{"compound": "orthorhombic In4La4Y3", "space_group": "No. 71", "method": "r²SCAN", "enthalpy of formation [eV per atom]": -0.46}
{"compound": "monoclinic S4Tl2TmY", "space_group": "No. 10", "method": "r2SCAN+rVV10", "enthalpy of formation [eV per atom]": -1.74}